DFT results

When triclinic Ag$_3$(CO$_3$)$_2$ (space group P$\bar{1}$) is calculated with HSE, the max. abs. magnetic moment per Ag atom (within atomic spheres) is 0.36 μB.
When In3UBr7 (space group P1) is calculated with HSE, the max. abs. magnetic moment per U atom (within atomic spheres) is 1.95 μB.
We ran HSE on AgCo(SeO4)2 (space group C2/m) and found that its max. abs. magnetic moment per Co atom (within atomic spheres) is 2.62 μB and its max. abs. magnetic moment per Ag atom (within atomic spheres) is 0.53 μB.
When Y2BiRuO8 (space group Cmmm) is calculated with HSE, the max. abs. magnetic moment per Ru atom (within atomic spheres) is 0.59 μB.
We ran HSE on orthorhombic LiNiIrO$_4$ (space group Imma) and found that its max. abs. magnetic moment per Ni atom (within atomic spheres) is 1.60 μB, its max. abs. magnetic moment per Ir atom (within atomic spheres) is 0.85 μB and its max. abs. magnetic moment per O atom (within atomic spheres) is 0.16 μB.
We ran HSE on CeMn3Cr4O12 (space group Im-3) and found that its max. abs. magnetic moment per Mn atom (within atomic spheres) is 3.41 μB, its max. abs. magnetic moment per Cr atom (within atomic spheres) is 2.44 μB and its max. abs. magnetic moment per Ce atom (within atomic spheres) is 0.94 μB.
We ran HSE on triclinic KCu$_2$PdBr$_8$ (space group P$\bar{1}$) and found that its max. abs. magnetic moment per Cu atom (within atomic spheres) is 0.50 μB and its max. abs. magnetic moment per Pd atom (within atomic spheres) is 0.42 μB.
We ran HSE on monoclinic Sr$_3$Ca$_5$Mn$_8$O$_{23}$ (space group Pm) and found that its max. abs. magnetic moment per Mn atom (within atomic spheres) is 2.94 μB.
We ran HSE on triclinic RbCu$_2$ThCl$_8$ (space group P$\bar{1}$) and found that its max. abs. magnetic moment per Cu atom (within atomic spheres) is 0.34 μB and its max. abs. magnetic moment per Cl atom (within atomic spheres) is 0.10 μB.
When monoclinic Ba$_3$CaPt$_2$O$_9$ (space group C2/c) is calculated with HSE, the max. abs. magnetic moment per Pt atom (within atomic spheres) is 0.35 μB and the max. abs. magnetic moment per O atom (within atomic spheres) is 0.18 μB.
When Cs$_4$CuSb$_2$Cl$_{12}$ layered double perovskite is calculated with HSE, the max. abs. magnetic moment per Cu atom (within atomic spheres) is 0.59 μB.
We ran HSE on monoclinic Zn$_2$(O$_2$)(SeO$_4$)$_2$ (space group P2$_1$/c) and found that its max. abs. magnetic moment per O atom (within atomic spheres) is 0.56 μB.
When monoclinic TlYCrBr$_6$ (space group C2) is calculated with HSE, the max. abs. magnetic moment per Cr atom (within atomic spheres) is 3.58 μB.
We ran HSE on triclinic RbFeBr$_3$ (space group P$\bar{1}$) and found that its max. abs. magnetic moment per Fe atom (within atomic spheres) is 3.56 μB. As measured, RbFeBr3 (P63cm) has an ordered moment of 2 μB (powder, for Fe, 4.5 K, collinear model, one-third of Fe moments zero, neutron diffraction).
When trigonal InRhSbO$_6$ (space group P$\bar{3}$1c) is calculated with HSE, the max. abs. magnetic moment per Rh atom (within atomic spheres) is 0.59 μB.
We ran HSE on monoclinic CsAg$_2$P$_6$O$_{18}$ (space group C2/m) and found that its max. abs. magnetic moment per Ag atom (within atomic spheres) is 0.33 μB.
When triclinic Ag(HF$_2$)F$_3$ (space group P$\bar{1}$) is calculated with HSE, the max. abs. magnetic moment per Ag atom (within atomic spheres) is 0.36 μB.
When hexagonal CsNb$_6$I$_{11}$ (space group P6$_3$22) is calculated with HSE, the max. abs. magnetic moment per Nb atom (within atomic spheres) is 0.60 μB.
We ran HSE on orthorhombic Mn$_2$HfTaO$_8$ (space group Cmmm) and found that its max. abs. magnetic moment per Mn atom (within atomic spheres) is 3.09 μB.
We ran HSE on hexagonal Sr$_6$CrN$_5$ (space group P6$_3$/mcm) and found that its max. abs. magnetic moment per Cr atom (within atomic spheres) is 0.91 μB.
When rhombohedral Ce$_3$Tb$_5$N$_8$ (space group R$\bar{3}$m) is calculated with HSE (remark: 4f moments left out), the max. abs. magnetic moment per Ce atom (within atomic spheres) is 0.81 μB.
When triclinic FePuF$_6$ (space group P$\bar{1}$) is calculated with HSE, the max. abs. magnetic moment per Pu atom (within atomic spheres) is 3.96 μB and the max. abs. magnetic moment per Fe atom (within atomic spheres) is 3.88 μB.
When Ca2TiWO6 (space group P-1) is calculated with HSE, the max. abs. magnetic moment per W atom (within atomic spheres) is 0.77 μB.
We ran HSE on cubic Ba$_2$MnTiO$_6$ (space group Fm$\bar{3}$m) and found that its max. abs. magnetic moment per Mn atom (within atomic spheres) is 2.67 μB.
When Rb2N2F (space group C2/m) is calculated with HSE, the max. abs. magnetic moment per N atom (within atomic spheres) is 0.14 μB.
When orthorhombic Mn$_2$PuO$_6$ (space group Pnnm) is calculated with HSE, the max. abs. magnetic moment per Mn atom (within atomic spheres) is 3.35 μB, the max. abs. magnetic moment per Pu atom (within atomic spheres) is 2.03 μB and the max. abs. magnetic moment per O atom (within atomic spheres) is 0.11 μB.
When monoclinic La$_4$TcCl$_5$ (space group C2/m) is calculated with HSE, the max. abs. magnetic moment per Tc atom (within atomic spheres) is 0.33 μB.
We ran HSE on rhombohedral CsMnICl$_2$ (space group R$\bar{3}$m) and found that its max. abs. magnetic moment per Mn atom (within atomic spheres) is 4.48 μB.
We ran HSE on rhombohedral FrFeF$_6$ (space group R$\bar{3}$m) and found that its max. abs. magnetic moment per Fe atom (within atomic spheres) is 2.56 μB.
When tetragonal Tl$_3$Cr$_2$Cl$_7$ (space group I4/mmm) is calculated with HSE, the max. abs. magnetic moment per Cr atom (within atomic spheres) is 3.54 μB.
We ran HSE on tetragonal Sr$_2$La$_2$MgMnO$_8$ (space group P4/mmm) and found that its max. abs. magnetic moment per Mn atom (within atomic spheres) is 2.62 μB.
When monoclinic Ce$_2$PrTbN$_4$ (space group P2/m) is calculated with HSE (remark: 4f moments left out), the max. abs. magnetic moment per Ce atom (within atomic spheres) is 0.88 μB.